{"compound": "Fm-3m RbCl(100) on Pm-3m Mg3NF3(100)", "method": "r2SCAN+rVV10", "ideal work of separation (W_sep) [J m-2]": 0.318, "shortest film–substrate distance [Å]": 2.75, "interface dipole potential [eV]": -0.234}
{"compound": "LaCuO3 (11-20) grown on CoSi2 (110)", "method": "r2SCAN+rVV10", "ideal work of separation (W_sep) [J m-2]": 3.80, "shortest film–substrate distance [Å]": 1.75, "contact potential difference Φ(LaCuO3) − Φ(CoSi2) [eV]": 1.22}
{"compound": "Sr4P2O (001) grown on SnO2 (100)", "method": "r2SCAN+rVV10", "ideal work of separation (W_sep) [J m-2]": 1.28, "shortest film–substrate distance [Å]": 2.27, "interface dipole potential [eV]": -2.98}
{"compound": "Mg (0001) grown on CuAl2 (110)", "method": "r2SCAN+rVV10", "ideal work of separation (W_sep) [J m-2]": 1.66, "shortest film–substrate distance [Å]": 2.64, "contact potential difference Φ(Mg) − Φ(CuAl2) [eV]": -0.519}
{"compound": "Al (110) grown on Zr3Te (110)", "method": "r2SCAN+rVV10", "ideal work of separation (W_sep) [J m-2]": 3.86, "shortest film–substrate distance [Å]": 2.74, "contact potential difference Φ(Al) − Φ(Zr3Te) [eV]": 0.689}
{"compound": "YPO4 (100) grown on InN (10-10)", "method": "r2SCAN+rVV10", "ideal work of separation (W_sep) [J m-2]": 1.65, "shortest film–substrate distance [Å]": 2.12, "interface dipole potential [eV]": 0.815}
{"compound": "BaZrO3 (110) grown on SiB3 (100), fit 2", "method": "r2SCAN+rVV10", "ideal work of separation (W_sep) [J m-2]": 2.44, "shortest film–substrate distance [Å]": 1.42, "interface dipole potential [eV]": -1.87}
{"compound": "Sb2Te3 (0001) grown on ZnSiN2 (010)", "method": "r2SCAN+rVV10", "ideal work of separation (W_sep) [J m-2]": 0.451, "shortest film–substrate distance [Å]": 2.80, "interface dipole potential [eV]": -0.769}
{"compound": "GaP (110) grown on RbDyO2 (10-14)", "method": "r2SCAN+rVV10", "ideal work of separation (W_sep) [J m-2]": 0.674, "shortest film–substrate distance [Å]": 1.92, "interface dipole potential [eV]": 3.17}
{"compound": "ZrMo2O8 (001) grown on Sr2Nb2O7 (010)", "method": "r2SCAN+rVV10", "ideal work of separation (W_sep) [J m-2]": 0.956, "shortest film–substrate distance [Å]": 2.06, "interface dipole potential [eV]": 0.826}
{"compound": "P63mc AlN(10-10) on Fm-3m GeTe(100)", "method": "r2SCAN+rVV10", "ideal work of separation (W_sep) [J m-2]": 1.21, "shortest film–substrate distance [Å]": 2.00, "interface dipole potential [eV]": -0.635}
{"compound": "K3OI (100) grown on cubic ZrO2 (110)", "method": "r2SCAN+rVV10", "ideal work of separation (W_sep) [J m-2]": 1.67, "shortest film–substrate distance [Å]": 2.05, "interface dipole potential [eV]": -3.04}
{"compound": "BaF2 (110) grown on Ba2ZrO4 (110), fit 3", "method": "r2SCAN+rVV10", "ideal work of separation (W_sep) [J m-2]": 0.825, "shortest film–substrate distance [Å]": 2.13, "interface dipole potential [eV]": -1.31}
{"compound": "LiI (100) grown on ZnIn2Se4 (001), fit 2", "method": "r2SCAN+rVV10", "ideal work of separation (W_sep) [J m-2]": 0.531, "shortest film–substrate distance [Å]": 2.48, "interface dipole potential [eV]": -0.572}
{"compound": "P6/mmm TaB2(0001) on P63/mmc WB2(0001), fit 2", "method": "r2SCAN+rVV10", "ideal work of separation (W_sep) [J m-2]": 6.50, "shortest film–substrate distance [Å]": 2.35, "contact potential difference Φ(TaB2) − Φ(WB2) [eV]": 1.53}
{"compound": "I41/amd LuVO4(100) on I41/amd YVO4(100)", "method": "r2SCAN+rVV10", "ideal work of separation (W_sep) [J m-2]": 1.68, "shortest film–substrate distance [Å]": 2.22, "interface dipole potential [eV]": 0.143}
{"compound": "V(110) on TiN(001) (rock salt structure)", "method": "r2SCAN+rVV10", "separation work [J m-2]": 3.58, "Wad (capped at 2γ_metal) [J m-2]": 3.58, "contact angle [°]": 77.0, "metal–substrate distance [Å]": 1.89}
{"compound": "HfN (100) grown on HfH2 (112)", "method": "r2SCAN+rVV10", "ideal work of separation (W_sep) [J m-2]": 2.67, "shortest film–substrate distance [Å]": 2.12, "contact potential difference Φ(HfN) − Φ(HfH2) [eV]": -1.18}
{"compound": "PdCoO2 (0001) grown on WSi2 (101), fit 2", "method": "r2SCAN+rVV10", "ideal work of separation (W_sep) [J m-2]": 5.10, "shortest film–substrate distance [Å]": 2.15, "contact potential difference Φ(PdCoO2) − Φ(WSi2) [eV]": -0.610}
{"compound": "Fm-3m Ni(111) on P-3m1 La2O3(0001)", "method": "r2SCAN+rVV10", "remark": "this method failed a lab check: work of separation", "ideal work of separation (W_sep) [J m-2]": 1.27}
{"compound": "SrF2 (110) grown on ScAlO3 (100)", "method": "r2SCAN+rVV10", "ideal work of separation (W_sep) [J m-2]": 1.03, "shortest film–substrate distance [Å]": 1.95, "interface dipole potential [eV]": -1.33}
{"compound": "TaSb2 (001) grown on BaSnO3 (110)", "method": "r2SCAN+rVV10", "remark": "this method failed a lab check: work of separation", "ideal work of separation (W_sep) [J m-2]": 3.14}
{"compound": "F-43m ZnS(110) on P21/c SrNb2O6(010)", "method": "r2SCAN+rVV10", "ideal work of separation (W_sep) [J m-2]": 0.547, "shortest film–substrate distance [Å]": 2.03, "interface dipole potential [eV]": 0.919}
{"compound": "P21/c ZrO2(110) on C2/c LuNbO4(010)", "method": "r2SCAN+rVV10", "ideal work of separation (W_sep) [J m-2]": 1.38, "shortest film–substrate distance [Å]": 2.13, "interface dipole potential [eV]": -0.805}